DFT results

- CH2CH* dissociation into CH2* and CH* on Mo(111): harmonic transition-state theory on r2SCAN+rVV10//rev-vdW-DF2 (remark: the same calculation in rev-vdW-DF2 missed its lab check on barriers) base-10 logarithm of the forward reaction rate constant in s⁻¹ at 200 °C 7.0, base-10 logarithm of the forward reaction rate constant in s⁻¹ at 300 °C 8.1, base-10 logarithm of the forward reaction rate constant in s⁻¹ at 400 °C 8.9, base-10 logarithm of the per-site reverse rate constant in s⁻¹ at 300 °C and unit coverages 4.7
- gallium-doped AlN, hexagonal BN-like polymorph with planarity enforced, 8.33% cation-site doping, stress-free, Al44Ga4N48 SQS supercell, one configuration: r2SCAN+rVV10 Q_Bader(Al), mean 2.53 e, Q_Bader(Ga), mean 1.74 e, Q_Bader(N), mean -2.46 e
- Si–N bond cleavage in the silicon oxynitride cluster model Si(OSiH3)2(OH)-NHSiH3 by F⁻ in aqueous solution, 3 extra explicit H2O, [etchant] = 1 M, associative pathway: LC-ωPBE-D3(BJ)/SMD//B3LYP-D4 (remark: this method missed its lab check; ωB97M-V's Si-N barriers are far below those from measured etch rates) maximum Gibbs energy rise from the reactants or any minimum to a later transition state at 25 °C 71.3 kJ mol⁻¹, log₁₀(k_TST/s⁻¹) per bond (25 °C, [etchant] = 1 M) 0.3
- one Pt adatom on O/TiN(111) (θ_O = 1 ML, O on the sites of the next N layer): rev-vdW-DF2 (remark: the same calculation in r2SCAN+rVV10 missed its lab check on metal adatoms; the adatom is metastable, as it's lower once it enters or rearranges the surface; an idealized termination) energy change on adsorbing an isolated atom on the surface (negative if bound) -1.982 eV
- diamond cubic elemental silicon [Fd-3m], substitutional Pd dopant (PdSi), charge +1, spin 1/2, about C3v symmetry, nucleus: Si with 4 Si at 2.35 to 2.36 Å, 5.85 Å from the atom with the most spin, mean of 3 alike: hybrid DFT (HSE06) (remark: the isotropic part lacks core polarization) ²⁹Si HFC Axx (principal value of smallest magnitude) -4.98 MHz, ²⁹Si hyperfine parameter A2 (principal values ordered by magnitude) -5.19 MHz, largest-magnitude principal value of the ²⁹Si hyperfine tensor -10.0 MHz
- interstitial hydrogen just below the copper (110) surface, 1.8 hydrogen atoms per nm², in the most stable of the sites lying up to 2.15 Å under the surface: rev-vdW-DF2 z(H) − z(top atoms of clean surface) -2.42 Å, minimum H–Cu interatomic distance 1.84 Å, Bader charge on H -0.22 e
- 4H-SiC [P63mc], Y on Si's site, on the 2a site with 4 C neighbours at a mean 1.88 Å: hybrid DFT (HSE06) (remark: not checked against measurements) ZPL (e⁻ capture at q = 0) 2.34 eV, relaxation energy E_rel (electron capture, initial charge 0) 0.51 eV, mean phonon energy of the q → q − 1 electron-capture transition with q = 0 77 meV, lower bound on the Huang–Rhys factor S for electron capture in charge state 0 6.6, classical NMP barrier (e⁻ capture, initial charge state 0) 1.66 eV, luminescence band maximum for radiative capture of an electron by the defect with charge 0 1.84 eV
- amorphous SiBCN (hydrogen content 8 at.%, cell composition Si28B24N54C8H10), reaction Si-N + HF → Si-F + H-N of one molecule with one Si-N bond, attack on Si bonded to 3 N and 1 C, at one 1.86 Å bond chosen for a low-energy TS, the leaving N linking 3 Si with angles of 107° and 119° to that bond: PBE0-D3(BJ) on r2SCAN+rVV10 geometries (remark: not checked against measurements; the glass is a bond-switching model; this glass's gap and easiest reactions may be those of defects) pre-reaction complex (PRC) formation energy from the free gas molecule and the empty glass host -0.82 eV
- rock-salt magnesium monoxide, N-vacancy pair (NO–VO), most stable geometry for each charge state: hybrid DFT (HSE06) (remark: the supercell may bias an open shell's anisotropy; not checked against measurements) change in defect formation energy at -1.5% volumetric strain under hydrostatic deformation, charge state 0 87 meV, change in defect formation energy at +1.5% volumetric strain under hydrostatic deformation, charge state 0 -89 meV, E_f(ε) − E_f(0) for charge state q = 0, biaxial strain ε = -2% in the (001) plane, most favorable orientation 123 meV, E_f(ε) − E_f(0) for charge state q = 0, biaxial strain ε = +2% in the (001) plane, most favorable orientation -181 meV, formation energy at -1% strain under [110] uniaxial stress relative to the unstrained crystal, charge state 0, energetically most favourable orientation 23 meV, formation energy at +1% strain under [110] uniaxial stress relative to the unstrained crystal, charge state 0, energetically most favourable orientation -43 meV
- N vacancy in a stack of amorphous HfO2 and amorphous SiO2 between TiN(001) electrodes with 1.7 more O per nm², 4.2 Å inside the electrode from interface 1 (with the amorphous HfO2), at a site bonded to 6 Ti, 8.6×10¹³ per cm²: LAK (remark: one site in one model; not checked against measurements) formation energy with EF at the electrode Fermi level, relative to N2 molecules 2.81 eV
- baddeleyite-type hafnium(IV) oxide, Na dopant on a Hf site (NaHf), charge -2, spin 1/2, about C1 symmetry, nucleus: Hf with 7 O at 2.03 to 2.31 Å, 2.04 Å from the atom with the most spin: DD-PBE0 on HSE06 geometries (remark: this charge is never the stable one) local spin population from Voronoi analysis -0.015 electrons
- [Al(CH3CH(CH2)CH3)2(acac)](ad) → [Al(CH3CH(CH2)CH3)(acac)](ad) + CH3CH(CH2)CH3(ad) on CoAl(110) (Al/Co termination), acac: acetylacetonate: harmonic transition-state theory on r2SCAN+rVV10//rev-vdW-DF2 (remark: the same calculation in rev-vdW-DF2 missed its lab check on barriers; the program warned about an electronic state; an earlier saddle may be higher; the slab's lower magnetic state isn't used) base-10 logarithm of the forward reaction rate constant in s⁻¹ at 200 °C 5.3, base-10 logarithm of the forward reaction rate constant in s⁻¹ at 300 °C 6.6, base-10 logarithm of the forward reaction rate constant in s⁻¹ at 400 °C 7.5, base-10 logarithm of the per-site reverse rate constant in s⁻¹ at 300 °C and unit coverages -2.0, log10 of the reaction probability per gas-surface collision at 300 °C 0.0